Calculations on the gas-phase reaction WF6 + SiH(OSiH3)3 → W(Si(OSiH3)3)F5 + HF (second reactant: a molecular model of a hydride; surface modeled: silica) with PW6B95-D3(BJ)//ωB97X-D3(BJ) (remark: not checked against measurements) yield a reaction enthalpy at 298 K of 138.8 kJ/mol.
With LAK on r2SCAN geometries, we obtain for an In atom (neighbours O at 2.07, 2.11, 2.12, 2.18 and 2.24 Å; H at 2.43 Å; nearest metal Zn at 3.05 Å; 2.43 Å from the defect) at interstitial H (charge 0; as H on metal; nearest metals Zn at 1.8 Å, In at 2.4 Å, Zn at 2.5 Å, In at 2.9 Å and Ga at 3.2 Å) in underdense amorphous InGaZnO₄ of density 5.53 g/cm³ (remark: a learned potential made the glass; the isotropic part lacks core polarization; this form is never the stable one in HSE06) an isotropic ¹¹⁵In hyperfine coupling of -106 MHz, a principal ¹¹⁵In hyperfine value (smallest in size) of -101 MHz, a principal ¹¹⁵In hyperfine value (middle in size) of -107 MHz and a principal ¹¹⁵In hyperfine value (largest in size) of -109 MHz.
Calculations on a Ga atom (neighbours O at 1.82, 1.84, 1.85 and 1.88 Å; nearest metal Ga at 3.05 Å; 4.55 Å from the defect) at an O vacancy (charge +1; the missing O was bonded to 2 Ga and 1 Zn; nearest metals Ga at 1.5 Å, Zn at 2.3 Å, Ga at 2.4 Å, Ga at 3.0 Å and Zn at 3.5 Å) in a-Ga-Zn-O (cation ratio Ga:Zn = 5:1) with HSE06 on r2SCAN geometries (remark: a learned potential made the glass; this form is never the stable one in HSE06) yield a net s spin on the atom (in its PAW sphere) of 0.003 electrons, a net p spin on the atom (in its PAW sphere) of 0.004 electrons and a net d spin on the atom (in its PAW sphere) of 0.001 electrons.
Calculations on As on N's site in wurtzite GaN (space group P63mc) (charge +1, 1 unpaired electron, no free-carrier scattering, averaged over directions) with r2SCAN + T-matrix and Boltzmann transport (remark: this method missed its lab check on dopants that give free carriers; the defect's scattering is probably a little low; leaves out scattering by the defect's spin or reorientation; rough, as it's largely extrapolated to long waves; rough, as its electronic state depends on the k-points; sensitive to a small gap between the defect's levels) yield a lattice thermal conductivity at 300 K (1e21 defects/cm³) of 27.9 W/(m K).
Calculations on a free-standing (100) slab of polar orthorhombic (Pca21) Hf₀.₅Zr₀.₅O₂ with 2 cation layers (polar axis c, Hf and Zr in alternate planes, with 2 × (O replaced by 2 F) on each face per 26 Å² cell) with r2SCAN+rVV10 (remark: not checked against measurements) yield a mean bond length of F bound to 1 cation (at the polarization's positive face) of 1.90 Å, a mean Bader charge of F bound to 1 cation (at the polarization's positive face) of -0.67 e, a mean bond length of F bound to 2 cations (at the polarization's positive face) of 2.09 Å, a mean Bader charge of F bound to 2 cations (at the polarization's positive face) of -0.73 e, a mean bond length of O bound to 3 cations (at the polarization's positive face) of 2.11 Å and a mean Bader charge of O bound to 3 cations (at the polarization's positive face) of -1.32 e.
With GGA-PBEsol, we obtain for wurtzite-type AlN containing Si at 12.5% of cation sites and charge-balancing cation vacancies at 4.17% of cation sites (stress-free, one quasi-random Al40Si6N48 cell) (remark: the same calculation in r2SCAN+rVV10 missed its lab check) an electromechanical coupling kt² of 7.9 %.
Calculations on the asymmetric 44.4° grain boundary (1 -11 5)/(-1 -1 1) (Σ21) in fcc Cu with r²SCAN yield a radius of the largest interstitial hole, to the nearest nucleus of 1.95 Å.
Calculations on a free-standing (010) slab of polar orthorhombic (Pca21) ZrO₂ with 6 cation layers (polar axis c, with 2 HF taken up on each face per 27 Å² cell) with r2SCAN+rVV10 (remark: not checked against measurements; sensitive to the arrangement of H; the k-mesh can miss a band edge) yield an electron affinity (from the bulk band edge, face with the higher vacuum level) of 2.90 eV and an electron affinity (from the bulk band edge, face with the lower vacuum level) of 2.75 eV.
With HSE06 + transition-state theory with r2SCAN prefactors, we obtain for interstitial H in amorphous In-Ga-Zn oxide (In:Ga:Zn = 3:2:1) (mean over sites) (remark: a learned potential made the glass; not checked against measurements; in r2SCAN it would probably ionise first at some sites) a log10 of the lowest-barrier hop's rate per second (charge -1, H moves among the metals, at 100 °C) of 3.0, a log10 of the lowest-barrier hop's rate per second (charge -1, H moves among the metals, at 250 °C) of 5.8 and a log10 of the lowest-barrier hop's rate per second (charge -1, H moves among the metals, at 400 °C) of 7.4.
Calculations on OAc⁻ formation from gaseous Pt(OAc)₂ by electron-induced ion-pair dissociation, leaving Pt(OAc)⁺ with r2SCAN-D4//ωB97X-D3(BJ) (remark: not checked against measurements) yield a thermochemical threshold energy at 0 K of 9.82 eV.
Calculations on Cl-doped Cu(111)/bcc Ta(110) coincidence interface (one solute atom per 0.78 nm², matched at 14:10 surface cells, rotated by 10.2°, Ta strained by 3.1% and -2.7%) with RPBE (remark: not checked against measurements; an idealized interface, with no sites tried inside the Ta) yield a segregation energy from a substitutional site in bulk Cu (negative if bound) (most stable site) of -1.00 eV.
With r2SCAN+rVV10, we obtain for layered hexagonal (held flat) Al0.67Sc0.33N with compensating vacancies on 4.17% of the cation sites and compensating vacancies on 4.17% of the N sites (stress-free, one quasi-random Al30Sc16N46 cell) a mean Bader charge of Al of 2.50 e, a mean Bader charge of Sc of 1.87 e and a mean Bader charge of N of -2.28 e.
With PBE0-D3(BJ), we obtain for gaseous InMe2(NEt2) a In-C distance (centre to ligand) of 2.149 Å, a In-N distance (centre to ligand) of 2.036 Å, an intrinsic atomic orbital charge on the central In of 0.96 e and a Bader charge on the central In of 1.31 e.
With LDA, we obtain for Ba-substituted perovskite SrZrO₃ (4 Ba on Sr sites per 8 formula units) (one quasi-random cell, stress-free, space group Pmm2, pseudocubic axes a ≤ b ≤ c, single domain at 0 K and fixed strain) (remark: the same calculation in r2SCAN+rVV10 missed its lab check; a very soft mode makes the permittivity uncertain along one axis; its symmetry isn't settled) a mean static permittivity of 57.4, a static permittivity along a of 82.1, a static permittivity along b of 47.5 and a static permittivity along c of 42.6.
Calculations on an O atom (bonded to 1 In, 1 Ga and 2 Zn; 3.66 Å from the defect) at an O vacancy (charge +2; the missing O was bonded to 4 Zn; nearest metals Zn at 2.2 Å, Zn at 2.3 Å, Zn at 2.5 Å, Zn at 2.6 Å and Zn at 2.7 Å) in a-InGaZnO (In:Ga:Zn = 1:3:6) with HSE06 on r2SCAN geometries (remark: such values missed their lab check; a learned potential made the glass) yield a quadrupole coupling C_Q of ¹⁷O of 2.69 MHz.
Calculations on the ligand transfer O* + CCl4 → O-CCl3* + Cl*, which hands Cl to a top Al atom (originally bonded to 3 O) on adsorbate-free amorphous Al₂O₃ (1.11 nm² cell) with transition-state theory on HSE06-D3(BJ)//r2SCAN+rVV10 (remark: not checked against measurements; one patch of a glass that a learned potential made) yield a log10 of the rate of crossing the barrier in s⁻¹ (from the gas at 1 Torr, per free site, 150 °C) of 0.7, a log10 of the rate of crossing the barrier in s⁻¹ (from the gas at 1 Torr, per free site, 250 °C) of 0.9, a log10 of the rate of crossing the barrier in s⁻¹ (from the gas at 1 Torr, per free site, 350 °C) of 1.1, a log10 of the rate constant of crossing the barrier in s⁻¹ (from the adsorbed state, 150 °C) of 3.9, a log10 of the rate constant of crossing the barrier in s⁻¹ (from the adsorbed state, 250 °C) of 5.6 and a log10 of the rate constant of crossing the barrier in s⁻¹ (from the adsorbed state, 350 °C) of 6.8.